First-principles data

crystal & system & method & remark & differential reaction energy per molecule from 3.49 to 5.23 molecules/nm² (negative = favorable) [eV] \\
\hline
bare rutile TiO$_{2}$(110) & ordered monolayer of the amine C4H11N (R-NH2 → RNH2*, R = butyl) & optB88-vdW on rev-vdW-DF2 geometries & not checked against measurements; sensitive to the slab's thickness; a small difference, which magnifies errors; at one density or more, not every molecule is bonded to the surface & -0.9 \\